Computed values

According to LDA, a GaS multilayer of 4 layers stacked AbbA-CaaC-BccB-CbbC (stacking notation starts at the bottom, capitals mark anions) (remark: not checked against measurements) has a valence band edge E_v relative to the vacuum above the top surface of -5.792 eV and a vacuum-aligned CBM (top-side vacuum reference) of -4.191 eV. At the rev-vdW-DF2 level, an antiparallel bilayer of GaSe-type AlSe on GaSe in AbbA BaaB stacking (atomic planes listed from the bottom, A/B/C for anions, layers strained to share one in-plane unit cell) (remark: not checked against measurements) shows a valence band edge E_v relative to the vacuum above the top surface of -5.719 eV and a vacuum-aligned CBM (top-side vacuum reference) of -4.075 eV.